First-principles data

At the r²SCAN level, Zr4CuSi4 [C2/m] shows a 4d orbital population per Zr atom (occupied states) of 3.2, a zirconium 4d band centre (filled states only, Fermi level at zero) of -2.10 eV, a 3d orbital population per Cu atom (occupied states) of 9.6, a copper 3d band centre (filled states only, Fermi level at zero) of -3.76 eV, a 3p orbital population per Si atom (occupied states) of 3.0 and a silicon 3p band centre (filled states only, Fermi level at zero) of -3.55 eV.

According to r²SCAN, Eu2O2(CO3) [Cmcm] has a 2p orbital population per O atom (occupied states) of 4.7 and an occupied O 2p band centre relative to the VBM of -3.08 eV.